Computed values

LDA run on RuFe2Cr (P4mm) (remark: not the ground state; doubtful: it includes the strain energy of another functional's geometry) finished: energy relative to the I4/mmm structure = 111.1 meV/atom
RPA@r2SCAN run on PtAg3 (P63/mmc), started as P63/mmc finished: energy relative to the I4/mmm structure = 161.5 meV/atom
PET-OMat-S (machine-learned potential) run on Ni3Ti (P63/mmc) finished: energy relative to the I4/mmm structure = -41.78 meV/atom
RPA@r2SCAN run on rock-salt SnTe (Fm-3m) finished: energy relative to the I4/mmm structure = -64.64 meV/atom
HSE06 run on fcc In (remark: doubtful: it includes the strain energy of another functional's geometry) finished: energy relative to the I4/mmm structure = -25.71 meV/atom
WC run on Ni3Nb (R-3m) (remark: doubtful: it includes the strain energy of another functional's geometry) finished: energy relative to the I4/mmm structure = 35.00 meV/atom
HSE12s run on Ni2CaSb2 (P4/nmm) (remark: doubtful: it includes the strain energy of another functional's geometry) finished: energy relative to the I4/mmm structure = -3.64 meV/atom
WC run on Mo6Ta (Fmmm) (remark: doubtful: it includes the strain energy of another functional's geometry) finished: energy relative to the I4/mmm structure = 31.42 meV/atom